DFT results

With r2SCAN, we obtain for InAlAs2 in Pna2_1, no. 33 a volume of 25.4 Å^3/atom.
Calculations on Ti2OsIr2Ge2 in F-43m, no. 216 with r2SCAN yield a volume of 15.5 Å^3/atom.
Calculations on Sr4GeTe2 in I-42d, no. 122 with r²SCAN+rVV10 yield a volume of 33.9 Å^3/atom.
Calculations on Be2Al6O11 in C2/c, no. 15 with r2SCAN yield a volume of 8.5 Å^3/atom.